{"formula": "LaGe2BiO6", "sg": "R-3m", "xc": "LDA", "remark": "doubtful", "harmonic mean of the directional hole effective masses [mₑ]": 2.130}
{"formula": "BaTiTe3 (barium titanium telluride)", "sg": "P3m1", "xc": "PBEsol", "remark": "doubtful: the gap is so narrow that the bands may be inverted", "harmonic mean of the directional hole effective masses [mₑ]": 0.801}